DFT results

Crystal; Symmetry; System; Theory; Result
V8SiGe3; P422; -; r²SCAN; frequency of the lowest Γ-point optical mode (negative values denote imaginary frequencies) 83.14 cm^-1
RbScO₂; P6₃/mmc, #194; -; CAM-B3LYP; frequency of the lowest Γ-point optical mode (negative values denote imaginary frequencies) 68.15 cm^-1
Hf₃TaO; Pm-3m, #221; -; r²SCAN; frequency of the lowest Γ-point optical mode (negative values denote imaginary frequencies) 118.5 cm^-1
tetradymite-type Bi₂Te₂Se; -; +3.6% shear strain between [11-20] and [1-100]; PET-MAD-S 1.6+D3(BJ) (machine-learned potential); frequency of the lowest Γ-point optical mode (negative values denote imaginary frequencies) 36.00 cm^-1
CsZnAs; P-6m2; -; MACE-MPA-0 (machine-learned potential); frequency of the lowest Γ-point optical mode (negative values denote imaginary frequencies) 52.01 cm^-1
Y₂Sc₂CSb₂; I4/mmm, #139; -; PET-OMAD-S (machine-learned potential); frequency of the lowest Γ-point optical mode (negative values denote imaginary frequencies) 81.87 cm^-1
HfTaPt₁₀; C2/m, #12; -; r²SCAN; frequency of the lowest Γ-point optical mode (negative values denote imaginary frequencies) 67.51 cm^-1
TiSe₂; P2₁/c, #14; -; GAM; frequency of the lowest Γ-point optical mode (negative values denote imaginary frequencies) 38.80 cm^-1
YTi₂TaO₈; I-4m2, #119; -; r²SCAN; "frequency of the lowest Γ-point optical mode (negative values denote imaginary frequencies) 105.3 cm^-1; average ε∞ 4.797; n_avg (long-wavelength limit, mean over directions) 2.190; signed birefringence (nε − nω) 0.206"
BaOsO3; Pm-3m; at 16 GPa; HSE; frequency of the lowest Γ-point optical mode (negative values denote imaginary frequencies) 145.0 cm^-1
La₂FeZnO₆; R-3, #148; at 5 GPa; CHGNet 0.3.0 (machine-learned potential); frequency of the lowest Γ-point optical mode (negative values denote imaginary frequencies) 22.74 cm^-1
L10 AuCu; P4/mmm, #123; +2% uniaxial strain along [110], other dimensions held; EAM (force field); frequency of the lowest Γ-point optical mode (negative values denote imaginary frequencies) 130.2 cm^-1
In3Ga3Al2As8; R3m; -; GGA-PBEsol; "frequency of the lowest Γ-point optical mode (negative values denote imaginary frequencies) 25.61 cm^-1; isotropic average of the lattice thermal conductivity tensor at 300 K 12.59 W/m-K; in-plane (⊥ c) lattice thermal conductivity at 300 K 14.85 W/m-K; lattice thermal conductivity κL along c at 300 K 8.061 W/m-K; average κL at 300 K (isotopically pure) 12.66 W/m-K"
Sr₃Bi₂; P-3m1, #164; -; GGA-PBEsol; frequency of the lowest Γ-point optical mode (negative values denote imaginary frequencies) 55.48 cm^-1
TaCo₂In; Fm-3m, #225; on the lattice of TaRu2In; HSE; frequency of the lowest Γ-point optical mode (negative values denote imaginary frequencies) 128.8 cm^-1
ScTiZr₆Cu₄; I4mm, #107; -2.4% biaxial strain in the (001) plane; SevenNet-l3i5 (machine-learned potential); frequency of the lowest Γ-point optical mode (negative values denote imaginary frequencies) 61.46 cm^-1
TaCo₂P₂; P-3m1, #164; -; MACE-MPA-0 (machine-learned potential); frequency of the lowest Γ-point optical mode (negative values denote imaginary frequencies) 109.6 cm^-1
KAg2RhF6; R-3; -; r²SCAN; "frequency of the lowest Γ-point optical mode (negative values denote imaginary frequencies) 58.18 cm^-1; average ε∞ 2.824; n_avg (long-wavelength limit, mean over directions) 1.681; signed birefringence (nε − nω) -0.016"
SrCuSeF; P4/nmm; -; GGA-PBEsol; frequency of the lowest Γ-point optical mode (negative values denote imaginary frequencies) 48.83 cm^-1
SrAl₂Te₂Se₂; Pnc2, #30; -; GGA-PBEsol; "frequency of the lowest Γ-point optical mode (negative values denote imaginary frequencies) 40.49 cm^-1; average ε∞ 6.771; n_avg (long-wavelength limit, mean over directions) 2.602"
Ti4RhCu; P4/mmm; -; GGA-PBEsol; "frequency of the lowest Γ-point optical mode (negative values denote imaginary frequencies) 105.2 cm^-1; phonon-induced electrical resistivity parallel to the basal plane at 300 K 18.82 uOhm cm; phonon-limited electrical resistivity ρc at 300 K 40.06 uOhm cm; λ 0.237; electron mean free path at 300 K 8.135 nm"
ZrPt₂Cu; I4/mmm, #139; -; PET-OMAD-S (machine-learned potential); frequency of the lowest Γ-point optical mode (negative values denote imaginary frequencies) 113.7 cm^-1
YLu₃Zr₂P₆; Amm2, #38; +1.5% biaxial strain in the (010) plane, other dimensions held; r²SCAN; frequency of the lowest Γ-point optical mode (negative values denote imaginary frequencies) 79.92 cm^-1
Zn₂ZrO₄; Imma, #74; -; PET-MAD-S 1.6 (machine-learned potential); "frequency of the lowest Γ-point optical mode (negative values denote imaginary frequencies) 32.61 cm^-1; isotropic average of the lattice thermal conductivity tensor at 300 K 3.850 W/m-K; average κL at 300 K (isotopically pure) 3.891 W/m-K"
Ga₂Al₅As₂Sb₅; R3m, #160; +1.2% uniaxial strain along [0001]; PET-OMat-S (machine-learned potential); frequency of the lowest Γ-point optical mode (negative values denote imaginary frequencies) 29.11 cm^-1
ordered Cs₀.₂K₀.₄Rb₀.₄F; C2/m, #12; -1% uniaxial strain along [001]; GGA-PBEsol; "frequency of the lowest Γ-point optical mode (negative values denote imaginary frequencies) 48.15 cm^-1; average ε∞ 2.178; n_avg (long-wavelength limit, mean over directions) 1.476"
Cd₄Zn₂SeS₃Te₂; C2, #5; -; HSE; frequency of the lowest Γ-point optical mode (negative values denote imaginary frequencies) 39.89 cm^-1
Fr2Cs6Te3Se; Fmm2; -; GGA-PBEsol; "frequency of the lowest Γ-point optical mode (negative values denote imaginary frequencies) 30.55 cm^-1; average ε∞ 3.764; n_avg (long-wavelength limit, mean over directions) 1.940"
CuAl₂Se₄; P-42m, #111; -; GGA-PBEsol; "frequency of the lowest Γ-point optical mode (negative values denote imaginary frequencies) 75.94 cm^-1; phonon-induced electrical resistivity parallel to the basal plane at 300 K 43.00 uOhm cm; phonon-limited electrical resistivity ρc at 300 K 198.7 uOhm cm; λ 0.303; electron mean free path at 300 K 4.117 nm"
ZrSn₂S₂Se₄; P3m1, #156; +2.4% uniaxial strain along [0001], other dimensions held; MACE-MPA-0+D3(BJ) (machine-learned potential); frequency of the lowest Γ-point optical mode (negative values denote imaginary frequencies) 16.32 cm^-1
Mg₂Al₂Te₄Se; P-3m1, #164; -0.5% uniaxial strain along [1-100]; HSE06+D3; frequency of the lowest Γ-point optical mode (negative values denote imaginary frequencies) 23.93 cm^-1
CaMg3Se4; Cm; -3.6% uniaxial strain along [010], other dimensions held; r²SCAN; "frequency of the lowest Γ-point optical mode (negative values denote imaginary frequencies) 29.38 cm^-1; average ε∞ 4.168; n_avg (long-wavelength limit, mean over directions) 2.042"